Calculated properties

CaGa<sub>2</sub>Ge<sub>2</sub>Sr<sub>2</sub> [Immm], neutral calcium-on-strontium antisite defect (Ca<sub>Sr</sub>), 35 atoms per supercell, pure elements as reference | vdW-DF (remark: doubtful: it includes the strain energy of another functional's geometry) | defect formation energy -0.1 eV
chalcopyrite BCuS<sub>2</sub>, cobalt replacing copper (Co<sub>Cu</sub>), sublattice concentration 1/8 | r2SCAN+rVV10 | net spin magnetisation per cell 2 μB | maximum spin magnetic moment on a single atom 1.721 μB
ClFr<sub>4</sub>I<sub>5</sub>K<sub>2</sub> [P-3m1] | r2SCAN | bulk modulus K 10 GPa
Zn3S2Se [P2_1, #4], boron replacing zinc (site 2 of 3), 1-in-12 replacement | HSE06 | calculated max. energy gap near E<sub>F</sub> 2.715 eV | calculated energy gap between occupied and unoccupied states 0.000 eV
Pb4SnS5 [C2/m], neutral Sn-on-Pb antisite (site 1 of 2), 30-atom cell, from the pure elements | optB88-vdW (remark: doubtful: it includes the strain energy of another functional's geometry) | defect formation energy 0.2 eV
Au<sub>2</sub>PdZn<sub>2</sub> [R-3m], neutral palladium vacancy (V<sub>Pd</sub>), 35 atoms per supercell, pure elements as reference | SevenNet-l3i5 (machine-learned potential) | defect formation energy 1.0 eV
GaLaPd [P-6m2], neutral native palladium interstitial (Pd<sub>i</sub>), 36-atom simulation cell | HSE12s | N(E) within ~0.4 eV of E<sub>F</sub> 0.621 states/eV per atom
MoP<sub>3</sub>TaW [P-6m2], zirconium replacing tantalum (Zr<sub>Ta</sub>) (site 1 of 2), sublattice concentration 1/6 | rev-vdW-DF2 (remark: doubtful: it includes the strain energy of another functional's geometry) | substitutional energy -0.7 eV
BaPd3Ga2 [P6/mmm], Si substituting for Ga, 1 in 12 | r2SCAN | substitutional energy 0.2 eV
cubic magnesium germanide, zirconium replacing magnesium (Zr<sub>Mg</sub>), sublattice concentration 1/16 | HSE06 (remark: doubtful: the moment doesn't fit the electron count, so bands are partly filled on this k-mesh) | calculated max. energy gap near E<sub>F</sub> 0.489 eV | calculated energy gap between occupied and unoccupied states 0.000 eV | net spin magnetisation per cell 1.25 μB | maximum spin magnetic moment on a single atom 0.468 μB [measured: undoped Mg2Ge (antifluorite, Fm-3m): band gap 0.54 eV (298 K, indirect)]
Al<sub>5</sub>IrNiRu<sub>3</sub> [P4mm], platinum replacing nickel (Pt<sub>Ni</sub>), sublattice concentration 1/4 | r2SCAN | N(E) within ~0.4 eV of E<sub>F</sub> 0.459 states/eV per atom
lithium metatitanate [C2/c] | HSEsol | calculated minimum direct band gap 4.033 eV